DFT results

Task: estimate the r2SCAN+rVV10 result for a free-standing ZrO2 slab (parent phase: polar orthorhombic Pca21, orientation: (001), cation layers: 6) (c polar, 53 Å² 1×2 cell, 2 × (OH⁻ on the P+ surface, H⁺ on the P− surface), 2 La replacing Zr in the outermost cation layer at P+, 1 oxygen vacancy per cell) (remark: not checked against measurements).
Answer: solution energy (taking up hexagonal La2O3 and giving off monoclinic ZrO2) -0.744 eV per La